Computed values

FeRh3 (space group I4/mmm); r2SCAN; relative change in magnetic moment per unit volumetric strain, (dM/M)/(dV/V): 0.77; bulk modulus under hydrostatic loading: 243 GPa
V12AuGa3 (space group Pmmm); r2SCAN; relative change in magnetic moment per unit volumetric strain, (dM/M)/(dV/V): 4.06; bulk modulus under hydrostatic loading: 139 GPa
KCa2Fe4As4F2 (space group I4/mmm); r2SCAN; relative change in magnetic moment per unit volumetric strain, (dM/M)/(dV/V): 0.45; bulk modulus under hydrostatic loading: 50.4 GPa
Sm3Ir (space group Pnma); r2SCAN (remark: 4f moments left out); relative change in magnetic moment per unit volumetric strain, (dM/M)/(dV/V): 5.32; bulk modulus under hydrostatic loading: 53.6 GPa
Ba6As3O (space group Cmc2_1); r²SCAN+rVV10; relative change in magnetic moment per unit volumetric strain, (dM/M)/(dV/V): -0.53; bulk modulus under hydrostatic loading: 28.3 GPa
CeZn (space group Pm-3m); r2SCAN; relative change in magnetic moment per unit volumetric strain, (dM/M)/(dV/V): 0.74; bulk modulus under hydrostatic loading: 44.5 GPa
Fe3Ni3Pt2 (space group Pmmm); r2SCAN; relative change in magnetic moment per unit volumetric strain, (dM/M)/(dV/V): 0.51; bulk modulus under hydrostatic loading: 209 GPa
Fe2PdAl3 (space group P4/mmm); r2SCAN; relative change in magnetic moment per unit volumetric strain, (dM/M)/(dV/V): 2.77; bulk modulus under hydrostatic loading: 126 GPa